PET-OMat-S (machine-learned potential) run on ordered Ta0.5Nb2.5Fe (#139) finished: G_VRH = 44.22 GPa, E_VRH = 123.0 GPa, elastic constant C11 = 249.3 GPa, elastic constant C12 = 162.7 GPa, elastic constant C13 = 150.6 GPa, elastic constant C33 = 258.1 GPa